Calculated properties

When the reaction NH3(g) → NH2* + H* (dissociative adsorption; NH2 goes to the Al atom and H to the N atom) at two bonded surface atoms (bare Al and bare N) on clean (10-10) surface of GaN (in-plane supercell area 1.32 nm²) is calculated with r²SCAN+rVV10 (remark: not checked against measurements; a state may be no true minimum), the reaction energy with the separated reactants as the zero of energy, to the product is -2.32 eV.
We ran RPBE//rev-vdW-DF2 on Al–CH3 bond cleavage in adsorbed Al(CH3) to give adsorbed fragments on Rh(211) (remark: this method puts whole depositions too far uphill) and found that its ΔrE for separately adsorbed species is 0.16 eV.
We ran r²SCAN+rVV10//rev-vdW-DF2 on the reaction Al(C2H5)2(EtCp)* → Al(C2H5)2* + (EtCp)* on Al-terminated RuAl(100) (remark: this method puts whole depositions too far uphill) and found that its ΔrE for separately adsorbed species is 0.04 eV.
We ran optB88-vdW//r²SCAN+rVV10 on the reaction O-H* + SiMe3Cl → O-SiMe3* + HCl (SiMe3Cl = chlorotrimethylsilane) on a-SiO2 with a surface OH coverage of 4.1 per nm² (in-plane cell area 1.45 nm²) (remark: not checked against measurements; one patch of a glass that a learned potential made; the slab has a lower form) and found that its ΔE_rxn (separated reactants → adsorbed products) is -0.76 eV, its reaction energy between isolated reactants and isolated products is -0.40 eV and its by-product desorption energy is 0.36 eV.
When the reaction Ti(N(CH3)2)(Cp)* → Ti(Cp)* + N(CH3)2* on Al-terminated γ-TiAl(110) is calculated with rev-vdW-DF2 (remark: this method puts whole depositions too far uphill), the ΔrE for separately adsorbed species is 0.12 eV.
When dissociation of surface-bound cyclo[C(CH2CH3)CH2CH2CH2CH] into cyclo[C(CH2CH3)CH2CH2CHCH]* and H* on CoSi2(111) terminated by Si is calculated with RPBE//rev-vdW-DF2 (remark: not checked against measurements), the ΔrE for separately adsorbed species is 0.03 eV.
When cyclo[C(CHCH)CH(O)CHCHCHCH]_ad + O_ad → cyclo[C(CHC)CH(O)CHCHCHCH]_ad + OH_ad on the (10-15) surface of Ru is calculated with r²SCAN+rVV10//rev-vdW-DF2 (remark: not checked against measurements), the ΔrE for separately adsorbed species is -0.42 eV.
We ran r²SCAN+rVV10//rev-vdW-DF2 on SiBr2I(ads) → SiBrI(ads) + Br(ads) on TiSi(210) (Si termination, b < c < a setting) (remark: not checked against measurements) and found that its ΔrE for separately adsorbed species is -0.19 eV.
When the dissociation of adsorbed SiHF into adsorbed SiF and H on Mo(111) is calculated with optB88-vdW//rev-vdW-DF2 (remark: not checked against measurements), the ΔrE for separately adsorbed species is -0.29 eV.
We ran r²SCAN+rVV10//rev-vdW-DF2 on the reaction CH2C(O)CHCCH* → CH2C(O)CHCC* + H* on Sc/Si-terminated ScSi(010) (axes c < a < b) (remark: not checked against measurements) and found that its ΔrE for separately adsorbed species is 0.20 eV.
We ran r²SCAN+rVV10 on the reaction Cl* + H* → HCl(g) (recombinative desorption) at the two atoms of one dimer (Ge-Cl and Ge-H) on otherwise clean Ge(001) surface in its 2×1 reconstruction under −1.5% in-plane strain (in-plane supercell area 2.48 nm²) (remark: not checked against measurements) and found that its ΔE to the non-interacting products (reaction energy) is 1.93 eV, its reaction energy to the adsorbed products, before desorption is 1.61 eV and its product desorption energy is 0.32 eV.
When the reaction SiClF2* → SiF2* + Cl* on Ni/Si-terminated NiSi(010) (axes b < a < c) is calculated with r²SCAN+rVV10//rev-vdW-DF2 (remark: not checked against measurements), the ΔrE for separately adsorbed species is -0.53 eV.